HInO2 (Pmn21, orthorhombic), (001) in-plane biaxial strain of -3.6% by PBE (remark: doubtful) → shortest H–X distance (X in the first shell) 1.062 angstrom, maximum first-shell bond length around hydrogen 1.062 angstrom